crystal; space group; case; functional; remark; result
Mn3Fe2Co; Cmm2; (010) surface, 7.9 Å film; r²SCAN; -; surface energy 1.70 J/m2
CaMg2Rh; Cmcm; neutral Rh-on-Mg antisite, 32-atom cell; MGGAC; -; density of states within about 0.4 eV of the Fermi level 0.518 states/eV per atom
Mg2Cr2O7; C2/m; (110) surface, 9.9 Å film; HSE06; -; largest spin moment on one atom 1.908 μB
cubic Sc3TlB; Pm-3m; point defect V_Sc^{0}, 35-atom host supercell; HSE06; -; density of states within about 0.4 eV of the Fermi level 0.619 states/eV per atom
orthorhombic AgAl3AsPTe2; I212121; -; HISS; doubtful: it includes the strain energy of another functional's geometry; energy of mixing from AgAl3As2Te2 and AgAl3P2Te2 in the P-4m2 structure 0.760 meV/atom
monoclinic TaMo3Se7Te; Cm; point defect V_Mo^{0} (next to 5 Se and 1 Te), relative to the pure elements, supercell of 24 atoms; SevenNet-0 (machine-learned potential); doubtful: it includes the strain energy of another functional's geometry; formation energy 3.32 eV
orthorhombic ordered Ga0.5Al0.5Sb; C222; point defect Ga_Al^{0} (site 1 of 2), 24-atom host supercell; HSE06; -; "calculated widest gap near the Fermi level 1.079 eV; calculated gap between filled and empty levels 1.079 eV"
(11-20)-oriented hexagonal Mn4AlC2As surface; P-6m2; film thickness 7.3 Å; HISS; doubtful; work function 4.37 eV
tetragonal Sr2MgIn2; P4/mbm; point defect Zn_In, site fraction 1/12; HSE06; doubtful; substitution energy 0.57 eV
hexagonal CrRh2; P63/mmc; -; MACE-MPA-0 (machine-learned potential); -; formation energy -0.09 eV/atom
(010)-oriented monoclinic GaAl4P4As surface; Cm; film thickness 7.8 Å; HSE06; -; ionization potential 6.11 eV
LaPdAgAl2; Cmme; Zn substituting for Al (5-fold site), 1 in 12; PBEsol; -; density of states within about 0.4 eV of the Fermi level 0.662 states/eV per atom